Calculated properties

dwornikite (NiSO₄·H₂O) by r2SCAN+U -> n(O 2p) per atom summed over filled states 5.0, occupied O 2p band centre relative to the VBM -3.64 eV